Simulation summary

Formula  System  Theory  Remark  Thermodynamic energy threshold E_thr at 0 K [eV]
the gas-phase dissociative ionization e⁻ + Sn(acac) → Sn + acac⁺ (rearranged) + 2 e⁻  acac: acetylacetonato  ωB97M-V//ωB97X-D3(BJ)  not checked against measurements; an atom's spin-orbit lowering may be too small  11.83
the gas-phase dissociative electron attachment e⁻ + B(SiMe3)Cl2 → B(SiMe3)Cl⁻ + Cl  -  r2SCAN-D4//ωB97X-D3(BJ)  not checked against measurements; a ground state's spin is unsure  4.16